Calculated properties

| Compound | Symmetry | Case | Theory | Remark | E_f [eV] |
|---|---|---|---|---|---|
| AgNiSc2 | #123 | neutral v_Sc center, 32-atom cell, chemical potentials of the pure elements | BEEF-vdW | doubtful: it includes the strain energy of another functional's geometry | 1.32 |
| Pd4Ge | Cmmm | neutral H interstitial, 30-atom cell, Ge-rich | r2SCAN+SOC | doubtful: it includes the strain energy of another functional's geometry | -0.09 |